DFT results

## Hf2VCN2 (space group P3m1)
SG4 results
DOS within ~0.2 eV of E_F: 0.382 states/eV per atom

## CaMgLa2 (space group P4/mmm), Sr substituting for Ca, 1 in 8
r2SCAN+SOC results
DOS within ~0.4 eV of E_F: 1.149 states/eV per atom